{"compound": "thermal ALD of iridium on the Ir(111) surface by sequential exposure to dicarbonyl(ethylcyclopentadienyl)iridium(I) and N2H4", "system": "doses: 10 Pa for 2 s then 100 Pa for 10 s, with 5 s purges", "method": "a mean-field microkinetic model on optB88-vdW//rev-vdW-DF2 (worse than guessing on published processes)", "remark": "this model missed its lab check; the precursor already loosens a ligand as it lands; the model has no sink for the precursor's carbon, so any that stays limits growth; self-limited growth, with solid C favoured; not yet steady; growth that counts as self-limited may still rise with the dose", "net Ir growth per cycle (100 °C) [atoms/nm²]": 0.47}